{"compound": "CaAg4P2", "space_group": "P42/mnm", "system": "neutral Ag vacancy, 28-atom cell", "method": "OFR2", "density of states within about 0.4 eV of the Fermi level [states/eV per atom]": 0.197}
{"compound": "FeAl", "space_group": "Pm-3m", "system": "Ir substituting for Fe, 1 in 16", "method": "r²SCAN", "remark": "doubtful", "density of states within about 0.4 eV of the Fermi level [states/eV per atom]": 0.715, "spin polarisation near the Fermi level [%]": -58.50, "net spin moment of the cell [μB]": 17.03, "largest spin moment on one atom [μB]": 2.111}
{"compound": "Fe4HfTa", "space_group": "F-43m", "method": "HISS", "density of states within about 0.4 eV of the Fermi level [states/eV per atom]": 0.326, "spin polarisation near the Fermi level [%]": 75.75, "shear modulus (Hill average) [GPa]": 84.47, "Young's modulus (Hill average) [GPa]": 215.2, "elastic constant C11 [GPa]": 291.6, "elastic constant C12 [GPa]": 92.00}
{"compound": "Ag7Al8Ni", "space_group": "Pm-3m", "method": "GAM", "density of states within about 0.4 eV of the Fermi level [states/eV per atom]": 0.404, "highest zone-centre vibration of the computed cell [cm⁻¹]": 291.1}
{"compound": "SrCa2Pt9", "space_group": "R-3m", "method": "vdW-DF2", "density of states within about 0.4 eV of the Fermi level [states/eV per atom]": 0.575}
{"compound": "D019 titanium trialuminide", "system": "neutral missing Ti atom, cell size N_atoms = 48", "method": "GGA-PBEsol", "density of states within about 0.4 eV of the Fermi level [states/eV per atom]": 0.532}
{"compound": "As4NiPd3Zr3", "space_group": "Pm", "system": "neutral Ni on the Zr site (next to 5 As, 1 Ni and 4 Pd), cell size N_atoms = 33", "method": "HISS", "density of states within about 0.4 eV of the Fermi level [states/eV per atom]": 0.265}
{"compound": "Pt5S2Se3Te5", "space_group": "P3m1", "system": "Bi dopant on a Te site (site 4 of 5), site fraction 1/15", "method": "rVV10", "density of states within about 0.4 eV of the Fermi level [states/eV per atom]": 0.356}
{"compound": "corundum-type vanadium sesquioxide", "space_group": "R-3c", "system": "Pt dopant on a vanadium site, site fraction 1/16", "method": "HSE", "density of states within about 0.4 eV of the Fermi level [states/eV per atom]": 0.214, "spin polarisation near the Fermi level [%]": 61.90, "net spin moment of the cell [μB]": 27, "largest spin moment on one atom [μB]": 1.657}
{"compound": "NbNi3", "space_group": "P63/mmc", "method": "HSEsol", "density of states within about 0.4 eV of the Fermi level [states/eV per atom]": 0.329, "shear modulus (Hill average) [GPa]": 108.9, "Young's modulus (Hill average) [GPa]": 285.4, "elastic constant C11 [GPa]": 441.1, "elastic constant C12 [GPa]": 170.8, "elastic constant C13 [GPa]": 151.6}
{"compound": "As3PSc8Se4", "space_group": "R-3m", "system": "S dopant on a Se site (site 1 of 2), site fraction 1/8", "method": "LDA", "density of states within about 0.4 eV of the Fermi level [states/eV per atom]": 0.421}
{"compound": "Cr2MnV", "space_group": "F-43m", "system": "neutral missing Mn atom, cell size N_atoms = 32", "method": "r²SCAN", "remark": "doubtful", "density of states within about 0.4 eV of the Fermi level [states/eV per atom]": 0.486, "spin polarisation near the Fermi level [%]": 20.18, "net spin moment of the cell [μB]": 3.251, "largest spin moment on one atom [μB]": 3.053}
{"compound": "Pt3SSe3Te2", "space_group": "P1", "method": "OFR2", "density of states within about 0.4 eV of the Fermi level [states/eV per atom]": 0.311}
{"compound": "Au2Ga2Y", "space_group": "I4/mmm", "system": "Zn dopant on a Ga site, site fraction 1/10", "method": "r²SCAN", "density of states within about 0.4 eV of the Fermi level [states/eV per atom]": 0.443}
{"compound": "V6Ga2C", "space_group": "I4/mmm", "system": "neutral Ga vacancy, 36-atom cell", "method": "GGA-PBEsol", "remark": "doubtful: the average over energy may be far from the value at the Fermi level itself, and can even change the other way", "density of states within about 0.4 eV of the Fermi level [states/eV per atom]": 0.802}
{"compound": "AuPb3", "space_group": "I-42m", "method": "GGA-PBEsol", "density of states within about 0.4 eV of the Fermi level [states/eV per atom]": 0.472}